DFT results

4H-silicon carbide (P63mc), Mn replacing C, 4H, C(k) site, charge state +2, 3 unpaired electrons, off-center Mn resembling an interstitial-vacancy pair, free-carrier scattering neglected, defect concentration 1×10²⁰ cm⁻³, directionally averaged by r²SCAN + T-matrix and Boltzmann transport (remark: this method missed its lab check on dopants that give free carriers; leaves out scattering by the defect's spin or reorientation) → lattice thermal conductivity at 300 K with defect scattering from the mass difference only 239 W/(m K)
ZnInGaO4 (R3m), cobalt at the indium position (CoIn), modeled as ordered, uncharged defects at 1E20/cm³ by HSE06 (partly with r²SCAN force constants) + T-matrix and Boltzmann transport (remark: the same calculation in r2SCAN missed its lab check; the real, disordered material conducts heat much less well) → κL (⊥ c, 300 K) 26.1 W/(m K), κL ∥ c at 300 K 18.8 W/(m K)